## HfS<sub>2</sub>Se<sub>2</sub>V in P2/m, No. 10
DFT (r2SCAN) results
DOS near E<sub>F</sub> (about ±0.4 eV): 0.404 states/eV per atom
spin polarisation in the vicinity of the Fermi level: 73.63 %
maximum local spin moment: 1.310 μ_B

## CsLiP<sub>2</sub>Zn<sub>2</sub> in P-3m1, No. 164
vdW-DF results
conduction-band effective mass: 0.12 mₑ